{"formula": "SnSrSeS", "sg": "Pmm2, No. 25", "xc": "r²SCAN+rVV10", "electric field gradient Vzz at Se [×10²¹ V/m²]": 17.5, "EFG asymmetry parameter η at the Se site": 0.22, "electric field gradient Vzz at S [×10²¹ V/m²]": -8.32, "EFG asymmetry parameter η at the S site": 0.60, "magnitude of the S quadrupole coupling constant [MHz]": 14.0, "highest S NQR frequency [MHz]": 7.38}